a free-standing (111) film of 5 cation layers cut from polar orthorhombic (Pca21) Hf0.5Zr0.5O2, polar axis c, Hf and Zr in alternate planes, with 4 × (O replaced by NH) on each face per 45 Å² cell / r²SCAN+rVV10 (remark: not checked against measurements) / change from the bulk in the spacing between cation layers 1 and 2 (counted from the polarization's positive face): -1.9 % / change from the bulk in the spacing between cation layers 2 and 3 (counted from the polarization's positive face): 0.6 % / change from the bulk in the spacing between cation layers 3 and 4 (counted from the polarization's positive face): 0.4 % / change from the bulk in the spacing between cation layers 4 and 5 (counted from the polarization's positive face): -3.0 %